With r²SCAN+rVV10, we obtain for a surface Co atom (bonded to 9 Co, and to C and Ga of the adsorbate; 0.2 Å above the adsorbate-free surface's top heavy atom) beside intact adsorbed GaMe3 on clean Co(0001) surface (θ = 1.19 nm⁻²) (remark: at best metastable, as a reacted form is lower) a d<sub>min</sub>(Co–Co) of 2.48 angstrom, a longest Co-Co bond distance of 2.53 angstrom, a surface–adsorbate Co–C bond length of 2.34 angstrom and a surface–adsorbate Co–Ga bond length of 2.57 angstrom.